the reaction SiHF2* → SiF2* + H* on Mo(111)
functional: rev-vdW-DF2
Si-H distance in the transition state (breaking bond): 1.82 Å
magnitude of the transition state's imaginary frequency (rigid slab): 531 cm-1
net Bader charge on the adsorbate in the transition state: -0.93 e
zero-point correction to the forward barrier: -0.06 eV